Computed values

[HSE06 on r2SCAN+rVV10 geometries] AbbA–CaaC–AbbA–BaaB-stacked 4L GaSe, registry given bottom first, anions in caps (remark: not checked against measurements): projected weight of the lowest-energy conduction band state on layer 1 from the bottom = 19 %, projected weight of the lowest-energy conduction band state on layer 2 from the bottom = 32 %, projected weight of the lowest-energy conduction band state on layer 3 from the bottom = 31 %, projected weight of the lowest-energy conduction band state on layer 4 from the bottom = 18 %